DFT results

- Mn solute at the Σ3 (111)[1-10] STGB in fcc Ir, most energetically favourable site, 1 impurity atom per 0.77 nm²: DFT-r2SCAN nearest Ir neighbour distance from the Mn solute 2.71 Å, Bader charge of the manganese solute 1.00 e, Hirshfeld-partitioned magnetic moment of solute Mn 3.47 μ_B, Voronoi atomic volume of segregated Mn 14.1 Å^3